Calculated properties

According to r2SCAN, a N dopant on an O site neighboring a N dopant on an O site in monoclinic hafnium(IV) oxide (on the O site with 3 Hf neighbours at a mean 2.08 Å and the O site with 3 Hf neighbours at a mean 2.08 Å, net spin 1 μB at charge +1 and 0 μB at charge 0) (remark: it has rearranged away from the named sites; one charge is never the lowest (negative U); the host also self-traps holes; such values missed their lab check) has a 0 K emission peak width (FWHM) for capture of a VBM hole by the 0 charge state of 0.51 eV.

According to HISS, a C dopant on an O site in monoclinic zirconium(IV) oxide (P2_1/c, monoclinic) (on the O site with 3 Zr neighbours at a mean 2.09 Å, net spin 1 μB at charge +1 and 0 μB at charge 0, in a metastable form at charge 0) (remark: one charge is never the lowest (negative U); such values missed their lab check) has an emission FWHM at 0 K for electron capture in charge state +1 of 0.56 eV.

According to DD-r²SCAN, a Mg-vacancy complex in C (carbon) (Fd-3m, cubic) (net spin 2 μB at charge -2 and 1 μB at charge -3) (remark: an unsure charge correction; such values missed their lab check) has an emission FWHM at 0 K for electron capture in charge state -2 of 0.15 eV and a 0 K emission peak width (FWHM) for capture of a VBM hole by the -3 charge state of 0.15 eV.

According to DD-r²SCAN, a vanadium dopant on a B site in c-boron nitride (net spin 2 μB at charge 0 and 3 μB at charge -1) (remark: such values missed their lab check) has a 0 K emission peak width (FWHM) for capture of a VBM hole by the -1 charge state of 0.54 eV.

At the HSE06 level, a C-site vacancy neighboring a F dopant on a C site in 4H-carborundum (on the quasi-cubic site of C and the quasi-cubic site of C, net spin 0 μB at charge +3 and 1 μB at charge +2, in a metastable form at charge +3) (remark: such values missed their lab check) shows an emission FWHM at 0 K for electron capture in charge state +3 of 0.41 eV.

According to HISS, an Ag dopant on a Hf site in ordered Hf0.5Zr0.5O2 (Pc, monoclinic) (net spin 2 μB at charge +1 and 1 μB at charge 0, in a metastable form at charge 0) (remark: the same atoms are lower as another defect; such values missed their lab check) has an emission FWHM at 0 K for electron capture in charge state +1 of 0.56 eV.

According to HISS, a Hf dopant on a Si site neighboring a C dopant on a Si site in β-trisilicon tetranitride (P6_3/m, hexagonal) (net spin 0 μB at charge 0 and 1 μB at charge -1) (remark: such values missed their lab check) has an emission FWHM at 0 K for electron capture in charge state 0 of 0.53 eV and a 0 K emission peak width (FWHM) for capture of a VBM hole by the -1 charge state of 0.67 eV.

At the r2SCAN level, a N dopant on an O site in bixbyite diindium trioxide (Ia-3, cubic) (net spin 1 μB at charge 0 and 0 μB at charge -1) (remark: the host also self-traps holes; such values missed their lab check) shows a 0 K emission peak width (FWHM) for capture of a VBM hole by the -1 charge state of 0.38 eV.

According to HISS, an O-site vacancy in theta-aluminum(III) oxide (on the O site with 3 Al neighbours at a mean 1.79 Å, net spin 0 μB at charge 0 and 1 μB at charge -1) (remark: such values missed their lab check) has a 0 K emission peak width (FWHM) for capture of a VBM hole by the -1 charge state of 0.73 eV.

At the HSE06 level, Co on Sn's site in rutile SnO2 (P42/mnm) (net spin 2 μB at charge +1 and 1 μB at charge 0) (remark: the spin is unsure; such values missed their lab check) shows an emission FWHM at 0 K for electron capture in charge state +1 of 0.43 eV.

At the r2SCAN level, Ti on Al's site next to interstitial H in wurtzite AlN (P63mc) (net spin 0 μB at charge +2 and 1 μB at charge +1, in a metastable form at charge +1) (remark: one charge is never the lowest (negative U); the pair isn't bound at some charges; such values missed their lab check) shows an emission FWHM at 0 K for electron capture in charge state +2 of 0.57 eV and a 0 K emission peak width (FWHM) for capture of a VBM hole by the +1 charge state of 0.57 eV.

According to HISS, a Mg dopant on a Si site neighboring a F dopant on an O site in alpha-quartz silicon(IV) oxide (net spin 1 μB at charge 0 and 0 μB at charge -1) (remark: such values missed their lab check) has an emission FWHM at 0 K for electron capture in charge state 0 of 0.73 eV.